{"compound": "In₄SiGe₃O₁₄", "space_group": "P1", "method": "MACE-MPA-0+D3(BJ) (machine-learned potential)", "remark": "doubtful: the cell and its end members may not have kept one structure", "formation energy referenced to the P21/c phases of In₂Si₂O₇ and In₂Ge₂O₇ [meV/atom]": 3.156}